- TaFeSi2 (Pbam, orthorhombic): r2SCAN magnetic moment per atom 0.00 Bohr magnetons per atom
- WC-type osmium monoboride: r2SCAN magnetic moment per atom 0.00 Bohr magnetons per atom
- Sm4InSe2 (Cmcm): r²SCAN+rVV10 (remark: 4f moments left out; the magnetic order is undecided) magnetic moment per atom 0.12 Bohr magnetons per atom
- magnesium pyroborate (P21/c, monoclinic): r2SCAN magnetic moment per atom 0.00 Bohr magnetons per atom
- zinc diselenide (P-421m, tetragonal): r2SCAN magnetic moment per atom 0.00 Bohr magnetons per atom
- CuAs2O6 (C2/m, monoclinic): r²SCAN+U+rVV10 magnetic moment per atom 0.00 Bohr magnetons per atom
- Ba2Cu2O3 (C2/m, monoclinic): r2SCAN magnetic moment per atom 0.00 Bohr magnetons per atom
- O1-NiO2 (P-3m1): r²SCAN+U+rVV10 magnetic moment per atom 0.00 Bohr magnetons per atom